Calculated properties

Compound & Symmetry & Functional & Mean density of states in a window of roughly ±0.2 eV centred on E$_F$ [states/eV per atom] \\
\hline
Mo4 Ni1 W1 & P3m1 & vdW-DF2 & 1.031 \\
Ca1 Sb2 Sc1 & I4/mmm & rMS-RPBEl & 0.721 \\